{"compound": "tetragonal NiRhV2", "space_group": "#123", "method": "SCAN+rVV10", "remark": "doubtful: it includes the strain energy of another functional's geometry", "formation enthalpy [eV/atom]": -0.3}